rSCAN run on ordered Hg0.75Zn0.25Te in Amm2 (remark: doubtful: it includes the strain energy of another functional's geometry) finished: formation energy = -0.30 eV/atom
r2SCAN run on Ta2GaSi in R3m (remark: without LO-TO splitting) finished: highest zone-center phonon = 435 cm-1
r2SCAN run on ordered MgSiP1.5Sb0.5 in C2 finished: volume = 22.8 Å³/atom
r²SCAN+D3(BJ) run on ZrMoS4 in Pm, -1.5% biaxial strain in the (001) plane (remark: without LO-TO splitting) finished: highest zone-center phonon = 395 cm-1
r2SCAN run on HgSb2Se2Cl2 in C2/m, +2.4% biaxial strain in the (001) plane finished: lattice constant a = 15.20 Å, lattice constant b = 4.065 Å, lattice constant c = 7.156 Å, density = 5.280 g/cm³, mean distance to the nearest neighbour = 2.794 Å, shortest distance from Se to its first shell of neighbours = 2.637 Å
r2SCAN run on Ag2ZnSiS2Se2 in Fmm2 finished: formation energy = -0.51 eV/atom
evGW0@r²SCAN run on Cd3HgTe4 in R3m, +2.25% uniaxial strain along [1-100] finished: calculated smallest direct gap = 0.889 eV [observed: Cd0.75Hg0.25Te (alloy, F-43m): optical gap = 1.15 eV (film, electrodeposited as x = 0.72, annealed at 300 C with Hg loss, optical absorption)]
GAM run on YGaAl2N4 in Pmm2 finished: volume = 12.7 Å³/atom
PBEsol run on TaPdZn2 in P4/mmm finished: resistivity times mean free path, ρλ (mean over directions) = 11.62 10⁻¹⁶ Ω m², resistivity times mean free path, ρλ (in the basal plane) = 11.09 10⁻¹⁶ Ω m², resistivity times mean free path, ρλ (along c) = 12.86 10⁻¹⁶ Ω m², Poisson's ratio (Hill average) = 0.359, longitudinal speed of sound in a polycrystal = 4.483 km/s, transverse speed of sound in a polycrystal = 2.103 km/s
HSE06 run on ordered Mg0.5Hg0.5SnP2 in I-4, -0.8% uniaxial strain along [001] finished: lattice constant a = 5.920 Å, lattice constant c = 11.44 Å, density = 4.856 g/cm³, mean distance to the nearest neighbour = 2.525 Å, shortest distance from Hg to its first shell of neighbours = 2.572 Å, longest distance from Hg to its first shell of neighbours = 2.572 Å
SOGGA11 run on Sc3As2S in Immm finished: volume = 20.0 Å³/atom
vdW-DF run on NiAs-type AuSn (remark: without LO-TO splitting) finished: highest zone-center phonon = 129 cm-1